With HISS, we obtain for a Na-on-Mg substitution in MgVO$_{3}$ (magnesium vanadium oxide) (Cmcm) (substitution level 1/6) (remark: doubtful: the result may owe much to the strain of another method's geometry) a theoretical width of the largest electronic gap close to E$_{F}$ of 2.347 eV and a theoretical electronic gap between occupied and empty levels of 2.347 eV.
With PET-OMat-S (machine-learned potential), we obtain for an As-on-N substitution (next to 2 Ga and 2 In) in In$_{2}$Ga$_{2}$AlN$_{5}$ (indium gallium aluminum nitride) (Cm) (substitution level 1/25) a substitution energy of 2.4 eV.
Calculations on AtK$_{2}$LaO$_{6}$ (Fm-3m) with r2SCAN yield a volume of 16 A^3/atom.
Calculations on the (10-10) surface of GaF3 (R-3c) (4.3 Å film) with PBEsol (remark: doubtful: the cells may differ in a second way, such as a distortion that only some of them made, so their differences needn't come from the stated change) yield a VBM depth below vacuum of 10.0 eV.